HSE06+D3 run on La2Bi2O4I3Br (I4mm) finished: V/N = 25.2 Å^3/atom
PBEsol run on Pt5Ag6 (C2/m) finished: V/N = 15.8 Å^3/atom
SevenNet-l3i5 (machine-learned potential) run on Zr3Mn3Ir3SiGe2 (Imm2) (remark: doubtful: it relaxed to a cell whose proportions differ from the given one's by over 8%) finished: V/N = 15.0 Å^3/atom
PBEsol run on Sr2PdNiAs4 (Pm) finished: V/N = 20.5 Å^3/atom
MACE-MPA-0 (machine-learned potential) run on Ti2TaC2N (P-3m1) finished: V/N = 10.3 Å^3/atom
PET-OMat-S+D3(BJ) (machine-learned potential) run on Cs4Na2Li2TeSe3 (Fmm2) finished: V/N = 32.2 Å^3/atom
r2SCAN+rVV10 run on LaNi4Si2 (I4/mcm) finished: V/N = 13.8 Å^3/atom
rigid-ion Morse (force field) run on BaSiO3 (R-3m) finished: V/N = 12.3 Å^3/atom
r2SCAN run on Sc3SeS2 (Immm) finished: V/N = 18.6 Å^3/atom
r2SCAN+D4 run on MgCu3Zn2 (P6_3/mmc) finished: V/N = 13.4 Å^3/atom
PET-MAD-S 1.6 (machine-learned potential) run on MgHg2SeTe2 (Cm) finished: V/N = 32.8 Å^3/atom
rev-vdW-DF2 run on Ta2Ga2O2BrCl7 (P1) finished: V/N = 23.4 Å^3/atom